Ce5Ru3Al2 (R3, #146)
functional: r²SCAN
saturation magnetization: 0.23 T
electron spin polarisation at εF: 45 %

Ca6In2NF (Fm-3m, #225)
functional: r²SCAN
saturation magnetization: 0.029 T
electron spin polarisation at εF: 16 %

Cs4KMn3Br12 (Im-3m, #229)
functional: r2SCAN+U+rVV10
saturation magnetization: 0.25 T
electron spin polarisation at εF: 100 %

CaEu2Po3 (P-3m1)
functional: r2SCAN+rVV10
saturation magnetization: 0.75 T
electron spin polarisation at εF: 100 %

BiMg30FeO32 (P4/mmm, #123)
functional: r2SCAN+U
saturation magnetization: 0.057 T

MoFePt2 (I4/mmm)
functional: r²SCAN
saturation magnetization: 0.40 T
electron spin polarisation at εF: -30 %

CrSnSeF2 (P4/mmm)
functional: r²SCAN
saturation magnetization: 0.51 T
electron spin polarisation at εF: 94 %

La2YCo9 (R-3m, #166)
functional: r²SCAN
saturation magnetization: 0.75 T
electron spin polarisation at εF: -51 %

V12Ge3P (Pmmm, #47)
functional: r²SCAN
saturation magnetization: 0.039 T
electron spin polarisation at εF: -13 %

V5CrFe2 (I4/mmm)
functional: r²SCAN
saturation magnetization: 0.15 T
electron spin polarisation at εF: 0.0 %

BaPtTaO6 (P312)
functional: r²SCAN
saturation magnetization: 0.083 T
electron spin polarisation at εF: -97 %

Y4Mg3Co (P4/mmm, #123)
functional: r²SCAN
saturation magnetization: 0.008 T
electron spin polarisation at εF: 2 %

C28H32Cl2MnN8O2 (P-1, #2)
functional: r2SCAN+rVV10
saturation magnetization: 0.082 T

NaTl2TiF6 (I4/mmm, #139)
functional: r2SCAN+U
saturation magnetization: 0.075 T

Na5UO6 (C2/m, #12)
functional: r²SCAN
saturation magnetization: 0.075 T

Sc3MgIn (Cmcm)
functional: r²SCAN
saturation magnetization: 0.080 T
electron spin polarisation at εF: -6 %